PBEsol+SOC predicts that Mn<sub>2</sub>V<sub>2</sub>Cr<sub>3</sub>Ru intermetallic (Pmmm) (remark: doubtful) has a magnetic moment of 0.22 μ_B/atom.

PET-OMat-S+D3(BJ) (machine-learned potential) predicts that the point defect Sr<sub>Mg</sub> (2-fold site) in magnesium boride MgB<sub>7</sub> (C2/m) (1 in 8) has an energy of substitution of -0.86 eV.